## Y2UZrN5H (P1), (100) surface
r²SCAN results
surface energy: 0.98 J/m2

## Li2Ag8Pb5Mg5S20 (C2), (110) facet
r2SCAN+rVV10 results
remark: may be polar
surface energy: 0.54 J/m2

## ZnInGaON2 (Cc), (310) facet
r²SCAN results
surface energy: 1.44 J/m2

## Hf3TaWSi3N (P-6c2), (21-31) facet
r²SCAN results
surface energy: 2.46 J/m2

## Sr11P6O2 (P-4m2), (112) facet
r²SCAN results
remark: may be polar
surface energy: 0.67 J/m2

## (C3AsN3BrF7)(C3AsN3F8)3 (P1), (001) facet
r2SCAN+rVV10 results
surface energy: 0.07 J/m2

## barium peroxide (BaO2) (Pa-3), (110) facet
r2SCAN+rVV10 results
surface energy: 0.33 J/m2

## CuHgTeBr (Pmma), (010) facet
r²SCAN results
surface energy: 0.21 J/m2

## CaSnAs2 (R-3m), (10-11) facet
r2SCAN+rVV10 results
surface energy: 0.54 J/m2

## (SF6)(F2) (P-1), (010) facet
r2SCAN+rVV10 results
surface energy: 0.07 J/m2

## La3Ni2Cu9 (Immm), (130) facet, spin-restricted
r²SCAN results
surface energy: 1.20 J/m2

## NaTaSe2 (P6_3/mmc), (10-11) facet
r²SCAN results
remark: perhaps lowered by a distortion
surface energy: 0.62 J/m2

## LuFe4P2 (P42/mnm), (211) surface
r²SCAN results
surface energy: 1.66 J/m2

## Be2OS (I-42d), (110) facet
r²SCAN results
surface energy: 0.63 J/m2

## Ti3VO6 (R-3), (01-18) facet
r²SCAN results
surface energy: 1.49 J/m2

## Be2GaVN4 (I-42m), (110) facet
r²SCAN results
surface energy: 2.08 J/m2